At the MS2 level, MgCu2TiO4 (P-6m2) (remark: doubtful) shows a density of states within about 0.2 eV of the Fermi level of 0.331 states/eV per atom and a largest spin moment on one atom of 0.239 μB. According to LAK, ThNi₂Ge₂ (#139) has a density of states within about 0.2 eV of the Fermi level of 0.532 states/eV per atom. According to RPBE, TaVC₂ (#187) (on the lattice of TaNbC2) has a density of states within about 0.2 eV of the Fermi level of 0.582 states/eV per atom and a mean Fermi velocity of 2.846 10⁵ m/s. At the PBEsol level, Sr₂TiRuO₆ (#87) (remark: doubtful: the run may have ended in a false, metastable or unconverged electronic or spin state) shows a density of states within about 0.2 eV of the Fermi level of 0.547 states/eV per atom and a largest spin moment on one atom of 0.016 μB. At the PBEsol level, ZnSiN₂ (#187) shows a density of states within about 0.2 eV of the Fermi level of 0.270 states/eV per atom and a mean Fermi velocity of 5.260 10⁵ m/s. At the PBEsol level, GeSiCSn (#156) shows a density of states within about 0.2 eV of the Fermi level of 0.209 states/eV per atom. At the WC level, AgY2Ge2 (P4/mbm) shows a density of states within about 0.2 eV of the Fermi level of 0.507 states/eV per atom. According to PBEsol, Zr₂AgC (#194) (+1% biaxial strain in the (0001) plane, other dimensions held) has a density of states within about 0.2 eV of the Fermi level of 0.859 states/eV per atom, an energy relative to the unstrained cell of 3.225 meV/atom and a mean in-plane stress, positive in tension of 3.033 GPa. According to PBE, MoReS₆ (#83) (at 8 GPa) has a density of states within about 0.2 eV of the Fermi level of 0.335 states/eV per atom. According to LAK, YLaN₂ (#123) (on the lattice of YLuN2) has a density of states within about 0.2 eV of the Fermi level of 0.122 states/eV per atom. According to PBEsol, InGa₂As₂Sb (#156) (+1.5% biaxial strain in the (0001) plane) (remark: doubtful) has a density of states within about 0.2 eV of the Fermi level of 0.033 states/eV per atom. According to r2SCAN, ZrN (#194) has a density of states within about 0.2 eV of the Fermi level of 0.253 states/eV per atom. At the LDA level, a 2D sheet of TiSnSe₄ (on the lattice of HfSnSe4) (remark: doubtful) shows a density of states within about 0.2 eV of the Fermi level of 0.259 states/eV per atom. According to WC, Ti₂CN (#25) (+2.4% biaxial strain in the (100) plane, other dimensions held) has a density of states within about 0.2 eV of the Fermi level of 0.785 states/eV per atom and a mean Fermi velocity of 2.121 10⁵ m/s. According to PBE, In5NSb4 (R3m) has a density of states within about 0.2 eV of the Fermi level of 0.189 states/eV per atom. According to SCAN, Ag₂CuSn (#31) (at 5 GPa) has a density of states within about 0.2 eV of the Fermi level of 0.232 states/eV per atom. According to PBE, beta-LiPb (#221) has a density of states within about 0.2 eV of the Fermi level of 0.341 states/eV per atom and a mean Fermi velocity of 14.00 10⁵ m/s. According to PBE+D3(BJ), NbSSe (#160) (-0.8% biaxial strain in the (0001) plane) has a density of states within about 0.2 eV of the Fermi level of 0.865 states/eV per atom, a mean Fermi velocity of 2.364 10⁵ m/s, an energy relative to the unstrained cell of 1.914 meV/atom and a mean in-plane stress, positive in tension of -1.817 GPa. According to PBEsol, Ba₂SbNbO₆ (#123) (remark: doubtful) has a density of states within about 0.2 eV of the Fermi level of 0.179 states/eV per atom. At the r2SCAN level, LiSc₂Ga₂ (#127) (-2.4% biaxial strain in the (100) plane) shows a density of states within about 0.2 eV of the Fermi level of 0.710 states/eV per atom, an energy relative to the unstrained cell of 9.202 meV/atom and a mean in-plane stress, positive in tension of -3.183 GPa. According to LDA, RhSn (#198) (remark: doubtful) has a density of states within about 0.2 eV of the Fermi level of 0.233 states/eV per atom. According to LAK, Nb₃MoN₄ (#25) has a density of states within about 0.2 eV of the Fermi level of 0.245 states/eV per atom. According to LDA, MoVS₂Se₂ (#156) (+3% biaxial strain in the (0001) plane) (remark: doubtful: the average over energy may be far from the value at the Fermi level itself, and can even change the other way) has a density of states within about 0.2 eV of the Fermi level of 0.374 states/eV per atom and a spin polarisation near the Fermi level of -44.11 %. At the r2SCAN level, HfTiCSi (#160) (+1.5% biaxial strain in the (0001) plane) shows a density of states within about 0.2 eV of the Fermi level of 0.418 states/eV per atom, a mean Fermi velocity of 4.875 10⁵ m/s, an energy relative to the unstrained cell of 4.406 meV/atom and a mean in-plane stress, positive in tension of 3.481 GPa.